HSE06 on r2SCAN+rVV10 geometries gives a Pca2_1 Hf₀.₅Zr₀.₅O₂ (100) slab in vacuum (6 cation layers) ([001] polar axis, Hf and Zr on alternating atomic planes, NH₃ adsorbed on both surfaces at 1 per 26 Å² each) (remark: not checked against measurements; sensitive to the arrangement of H; the k-mesh can miss a band edge) an electron affinity (EA) based on the bulk conduction band edge, on the face with positive polarisation charge of 1.70 eV and a depth of the bulk conduction band minimum below the vacuum level of the negative polar face of 1.94 eV.
ωB97M-V//ωB97X-D3(BJ) predicts that the gas-phase dissociative electron attachment e⁻ + SnMe3(SiCl3) → SnMe2(SiCl3)⁻ + CH3 (remark: not checked against measurements) has a thermodynamic energy threshold E_thr at 0 K of 0.30 eV.
RPBE//rev-vdW-DF2 predicts that F–H bond scission in adsorbed HF on Mo(321) with a F precoverage of 10.8 × 10^14 cm⁻² (slab cell with a surface area of 1.11 nm²) (remark: the barrier may be too high, as the path starts above the reactants' lowest state; it binds differently on the clean surface) has a change in transition-state energy from the clean surface, with both energies relative to the gas of 0.98 eV.
r2SCAN+rVV10 gives an Sc_Ga + O_N complex at the (213̄0)-plane 180° domain wall in wurtzite GaN (IDB* structure, kink-kink separation 2.5 cells, kink-mediated wall motion using the existing kinks, charge q = +1, defect at (0.333, 0.667, 0) + (-0.333, 0.333, 0) in nonpolar-parent fractional coordinates, areal density 1/(87 Å²) on the wall) (remark: not checked against measurements; uncorrected for its images' field, which can attract the wall) a largest overall uphill energy for the domain wall to get past the defect, easier of the two directions of 1.442 eV and a largest overall uphill energy for the domain wall to get past the defect, harder of the two directions of 1.467 eV.
DFT-HSE06 gives a missing silicon atom (V_Si) in beta-SiC (3C polytype, charge -1, spin 3/2, about Td symmetry, nucleus: C with 3 Si at 1.83 Å, with the most spin, mean of 4 alike) a ¹³C hyperfine A-tensor eigenvalue closest to zero of 29.1 MHz, an intermediate-magnitude principal value of the ¹³C hyperfine tensor of 29.1 MHz, a principal ¹³C hyperfine coupling constant of largest magnitude of 81.3 MHz and a core-polarization contribution to the ¹³C isotropic hyperfine coupling constant of -20.0 MHz.
CCSD(T)//ωB97X-D3(BJ) predicts that the splitting of a free AsH₂(SH) molecule into neutral AsH(SH) and H fragments (remark: not checked against measurements) has a bond dissociation energy at 0 K of 2.88 eV.
r2SCAN+rVV10 on rev-vdW-DF2 geometries predicts that an ordered monolayer of the thiol C18H38S (R-SH → RS* + H*, R = octadecyl, H* on a surface anion) on bare rutile SnO2(110) (remark: not checked against measurements; sensitive to the slab's thickness; a small difference, which magnifies errors) has a ΔE_rxn per additional molecule for a coverage change from 2.33 to 3.11 nm⁻² (exothermic if negative) of -3.1 eV.
vdW-DF2 gives Co(0001) with adsorbed BCl₃ and no other surface species or termination layer (molecular adsorbate, areal density 1.19 nm⁻²) (remark: the same calculation in r2SCAN+rVV10 missed its lab check; at best metastable, as a reacted form is lower in r2SCAN+rVV10) an adsorption energy E_ads (negative = exothermic) of -0.24 eV.
ωB97X-D3(BJ) predicts that gaseous W(PF3)⁺ (sextet, cation of: (trifluorophosphine)tungsten) has a Hirshfeld charge of the tungsten atom of 0.62 e, a PF3 ligand charge (Hirshfeld) of 0.38 e, a Hirshfeld spin population on the W atom of 4.71 and a Hirshfeld spin population on the trifluorophosphine ligand of 0.29.
r2SCAN molecular dynamics predicts that the recoil ejection of As from the surface of (110) face of GaAs with no adsorbed species (1.35 nm² slab at 0 K, outermost As with 3 bonds to substrate Ga, launched at 7.916 eV along the outward normal, single run) has a vertical rise Δz of As at 152.2 fs of 3.54 Å and a vertical rise Δz of As at 206.05 fs of 4.01 Å.
DFT-r2SCAN predicts that diffusion of interstitial nickel in molybdenum silicide MoSi₂ (I4/mmm, tetragonal) has a Bader charge of Ni in the lowest-energy configuration of -2.28 e, a μ(Ni) in the lowest-energy state of 0.0 μ_B, a defect-induced volume change upon relaxation, lowest-energy state of 16.0 Å3, a minimum Ni-Si distance in the ground state of 2.05 Å and a minimum Ni-Mo distance in the ground state of 2.59 Å.
a mean-field microkinetic model on rev-vdW-DF2 (worse than guessing on published processes) predicts that thermal ALD of Rh on Rh(111) from Rh(hfac)(CO)2, then HCOOH (doses: 10 Pa for 2 s then 100 Pa for 10 s, with 5 s purges, hfac: hexafluoroacetylacetonate) (remark: this model missed its lab check; the model has no sink for the precursor's carbon, so any that stays limits growth; no sign that the precursor is stable; the precursor may go on decomposing, so the real window may end far lower; the film may be impure) has a highest temperature of the ALD window, scanned from 50 to 400 °C of 400 °C.